Computed values

formula  functional  remark  result
WSe2 monolayer channel with an amorphous Mg0.6Ga0.4O1.2 dielectric  r²SCAN with hybrid band edges  a learned potential made the glass; this method failed its lab check  electron barrier from WSe2 into Mg0.6Ga0.4O1.2 1.12 eV; hole barrier from WSe2 into Mg0.6Ga0.4O1.2 2.432 eV
tetragonal CuAl2(110) deposited on rhombohedral ZnSnF6(01-12)  r²SCAN+rVV10 with HSE06 band edges  this method failed a lab check: a barrier's change between two metals on one substrate  electron Schottky barrier 0.40 eV; hole Schottky barrier 5.93 eV
Hf2Au on an InAlAs2(001) substrate  r²SCAN with HSE06 band edges  this method failed its lab check  electron Schottky barrier 0.31 eV; hole Schottky barrier 1.05 eV
RuAl(110)/GaS monolayer  r²SCAN+rVV10 with HSE06 band edges  this method failed a lab check: a barrier's change between two contacts, against spectra  electron Schottky barrier 0.879 eV; hole Schottky barrier 2.395 eV
I4/mmm Hf3Te2(001) on Fm-3m BaF2(111)  r²SCAN+rVV10 with HSE06 band edges  this method failed a lab check: a barrier's change between two metals on one substrate  electron Schottky barrier 3.99 eV; hole Schottky barrier 4.85 eV
NbGe2 on a Si(110) substrate  r²SCAN with HSE06 band edges  -  electron Schottky barrier 0.43 eV; hole Schottky barrier 0.69 eV
Fm-3m PtSn2(110) on Pnma NdRhO3(100)  r²SCAN+rVV10 with HSE06 band edges  this method failed a lab check: a barrier's change between two metals on one substrate; 4f levels left out  electron Schottky barrier 1.15 eV; hole Schottky barrier 1.11 eV
orthorhombic CuTe(001) deposited on rhombohedral AlF3(0001)  r²SCAN+rVV10 with HSE06 band edges  this method failed a lab check: a barrier's change between two metals on one substrate  electron Schottky barrier 2.19 eV; hole Schottky barrier 8.56 eV
Cu3Au(111)/scheelite-structured BaWO4(101) interface  r²SCAN+rVV10 with HSE06 band edges  -  electron Schottky barrier 3.32 eV
rhombohedral perovskite LaCuO3(10-14) deposited on orthorhombic YCrO3(001)  r²SCAN+rVV10 with HSE06 band edges  this method failed a lab check: a barrier's change between two metals on one substrate  electron Schottky barrier 3.13 eV; hole Schottky barrier 1.31 eV
Pt3Te4 on AlN(0001)  r²SCAN with HSE06 band edges  this method failed its lab check  electron Schottky barrier 1.46 eV; hole Schottky barrier 4.15 eV
rutile-type IrO2(101) deposited on orthorhombic SiSe2(110)  r²SCAN+rVV10 with HSE06 band edges  this method failed a lab check: a barrier's change between two metals on one substrate  electron Schottky barrier 1.48 eV; hole Schottky barrier 1.18 eV
hexagonal close-packed Lu(10-11) deposited on cubic Ca3SnO(110)  r²SCAN+rVV10 with HSE06 band edges  this method failed a lab check: a barrier's change between two metals on one substrate  electron Schottky barrier 0.43 eV; hole Schottky barrier -0.19 eV
NiB on 6H-SiC(000-1)  r²SCAN with HSE06 band edges  this method failed its lab check  electron Schottky barrier 0.76 eV; hole Schottky barrier 2.15 eV
V on a GaP(001) substrate  r²SCAN with HSE06 band edges  this method failed a lab check: a barrier's change between two contacts on one III–V crystal; this method failed a lab check: a barrier's change between two nitrides or other such compounds on Si or Ge  electron Schottky barrier 1.13 eV; hole Schottky barrier 1.10 eV
CsCl-type TiRe(110) deposited on monoclinic SrBiO3(10-1)  r²SCAN+rVV10 with HSE06 band edges  this method failed a lab check: a barrier's change between two metals on one substrate  electron Schottky barrier -0.21 eV; hole Schottky barrier 1.30 eV